Computed values

* α-MoSi2 (I4/mmm), (001) surface: r2SCAN meta-GGA work function 4.58 eV [experiment: MoSi2 (I4/mmm): work function 4.73 eV]
* W$_{3}$Se$_{2}$S$_{4}$ (P$\bar{3}$m1, No. 164): r2SCAN+D4 bulk modulus 55 GPa
* Mg$_{4}$CdS$_{5}$(310) (I4/m, No. 87): r2SCAN meta-GGA ionization potential 5.60 eV
* Sn$_{2}$PSe(10$\bar{1}$7) (R$\bar{3}$m, No. 166): r2SCAN meta-GGA work function 4.51 eV